Rb3Sc2AlF12 (space group P-1)
functional: r²SCAN
E_f: -3.82 eV/atom

Y2Pd (space group I4/mcm)
functional: r²SCAN
remark: the magnetic order is undecided
maximum local magnetic moment: 0.27 μ_B
magnetization: 0.23 T
absolute value of the spin polarization at EF: 41 %

PdTeS (space group P3m1)
functional: r2SCAN+rVV10
cell volume per atom: 20.4 Å3/atom

GaTiF7 (space group Imma)
functional: r²SCAN
cell volume per atom: 14.0 Å3/atom

NaSrBi6 (space group Fm-3m), interstitial H
functional: r2SCAN+rVV10
effective volume of one added hydrogen atom: 8.7 Å3
total magnetic moment of the cell with one extra H atom relative to the pristine cell: 0.00 μ_B

HfTi2Os (space group Fm-3m)
functional: r²SCAN
magnetic moment per atom: 0.60 μB/atom

MgIn2Te4 (space group I-4)
functional: GGA-PBEsol
magnetic moment per atom: 0.00 μB/atom

Ni4TlPb4Bi8 (010) surface (space group P21), slab: large
functional: RPBE
remark: relaxed again to a b axis 7% longer than its try's
H adsorption energy (RPBE): 0.70 eV

Fe6GaSb3 (space group P4/mmm)
functional: r²SCAN
volumetric mass density: 7.66 g cm⁻³
cohesive energy (E_coh): 3.75 eV/atom
electronic density of states at the Fermi level N(EF): 0.51 per eV per atom

Rb3Rh3Sn4O14 (space group P1)
functional: r²SCAN
magnetic moment per atom: 0.00 μB/atom

KCuMgSnS4 (space group P31)
functional: HSE
theoretical VBM–CBM gap: 2.39 eV

Ti3AlGeSi4 (space group I41/amd)
functional: r²SCAN
E_f: -0.54 eV/atom